Computed values

Calculations on the (0001) surface of Pd3V (P63/mmc, No. 194) (4.4 Å thick film) with PBEsol (remark: doubtful) yield a work function φ of 5.17 eV. Calculations on the (001) surface of Zr2IrP (P21/m) (14.1 Å film) with BEEF-vdW yield a N(E) within ~0.2 eV of EF of 0.789 states/eV per atom.